DFT results

| formula | space group | method | average volume per atom [A^3/atom] |
|---|---|---|---|
| Sc4N | Cmce | r2SCAN | 19.9 |